Calculated properties

Calculations on monoclinic Fe1 Na3 O2 (#12) with r²SCAN yield a volume per atom of 18.9 A^3/atom.

Calculations on cryolite-type Na₃TiF₆ with r2SCAN+U (remark: the magnetic order is undecided) yield a magnetization M of 0.10 μ_B/atom.

Calculations on hexagonal F5 Rb3 V1 (#193) with r2SCAN+U yield a theoretical energy band gap of 3.57 eV.

Calculations on monoclinic Bi1 Cs1 In1 Sb1 (#12) with HSE yield a theoretical direct gap Eg^dir of 1.38 eV.

Calculations on rhombohedral As1 Br1 Sr2 (#166) with GGA-PBE yield a density ρ of 4.05 g cm⁻³, an energy above the convex hull of competing phases of -53 meV per atom and a cohesion energy of 3.49 eV per atom.

With r2SCAN+U+rVV10, we obtain for NaMnF4 (C2/m) a density ρ of 3.37 g cm⁻³ and an energy above the convex hull of competing phases of 19 meV per atom.

In experiments on Mn1 O4 V2 (Fd-3m), the saturation moment per atom is 0.3 μB (spinel). With GGA-PBE, we obtain for cubic Mn1 O4 V2 (#227) a magnetization M of 0.14 μ_B/atom.

Experiment gives TiO2 (phase not stated) a formation enthalpy of -3.264 eV/atom (298 K). With r2SCANh, we obtain for orthorhombic TiO₂ (titanium dioxide) (#62) an E_f of -3.30 eV per atom.

Calculations on cubic ZrH (zirconium monohydride) (#200) with r²SCAN yield a density ρ of 6.14 g cm⁻³, an energy above the convex hull of competing phases of 68 meV per atom, a cohesion energy of 4.43 eV per atom and an electronic DOS g(EF) of 0.21 per eV per atom.

With r²SCAN, we obtain for orthorhombic B1 Be1 Co1 (#43) a density ρ of 5.87 g cm⁻³, a cohesion energy of 5.05 eV per atom and an electronic DOS g(EF) of 0.03 per eV per atom.

With r²SCAN, we obtain for tetragonal B2 P2 Si1 (#82) an E_f of -0.28 eV per atom.

With r2SCAN+rVV10, we obtain for orthorhombic Cs2 Hg1 Po4 Sn1 (#21) a density ρ of 7.00 g cm⁻³, an energy above the convex hull of competing phases of 54 meV per atom and a cohesion energy of 2.47 eV per atom.

Calculations on cubic Li1 Rh1 Tl2 (#225) with GGA-PBEsol yield a density ρ of 11.97 g cm⁻³ and an electronic DOS g(EF) of 0.37 per eV per atom.

With optB86b-vdW, we obtain for cubic Pb1 Ra1 Se2 (#225) a volume per atom of 29.7 A^3/atom.

With r2SCAN+rVV10, we obtain for tetragonal As2 Be1 Mg2 (#122) a magnetization M of 0.00 μ_B/atom.

Calculations on hexagonal B1 Be1 La1 O4 (#173) with HSE yield a theoretical direct gap Eg^dir of 6.13 eV.